Calculated properties

acetylacetone (enol) adsorbed on GaAs(110), with one OH on each top Ga and one H on each top As, coverage 0.74 per nm², intact by r²SCAN+rVV10 (remark: the surface is metastable, as it has a lower form) => net Bader charge on the adsorbate 0.01 e, vacuum level shift on adsorption -0.36 eV
BuSH adsorbed on bare monoclinic ZrO2(-111), coverage 0.75 × 10¹⁴ cm⁻², molecular state by r²SCAN+rVV10 (remark: at best metastable, as a reacted form is lower in r2SCAN+rVV10) => net Bader charge on the adsorbate 0.04 e, vacuum level shift on adsorption -0.30 eV
adsorbed Cl atom on the Si-terminated Mo$_{3}$Si(110) surface precovered with 17.7 Mo atoms/nm², supercell area of 1.35 nm² by rev-vdW-DF2 => net Bader charge on the adsorbate -0.61 e, work function change on adsorption 0.16 eV, highest harmonic wavenumber of the adsorbate 263 cm-1
SiHI$_{2}$ on the PF$_{3}$-modified NiSi$_{2}$(111) slab (silicon termination, initial PF$_{3}$ surface density 1.7 per nm²), supercell area of 1.15 nm² by rev-vdW-DF2 (remark: an adsorbed state may be short-lived) => net Bader charge on the adsorbate -0.18 e, work function change on adsorption 0.26 eV, highest harmonic wavenumber of the adsorbate 2104 cm-1